Simulation summary

Pt₃STe₃Se₂ [#146] by r²SCAN+D3(BJ) (remark: doubtful: the cell and its end members may not have kept one structure) -> energy of mixing from Pt3SSe5 and Pt3STe5 in the R3 structure 8.876 meV/atom
Pt₃STeSe₄ [#1] by SCAN+rVV10 -> energy of mixing from Pt3SSe5 and Pt3STe5 in the R3 structure 11.71 meV/atom